{"formula": "gas-phase dissociation CoCp(CO)(SMe2) → Co(CO)(SMe2) + Cp", "xc": "ωB97M-V//ωB97X-D3(BJ)", "remark": "not checked against measurements; the double hybrid and the other functionals disagree; a ground state's spin is unsure", "D_0 [eV]": 3.05}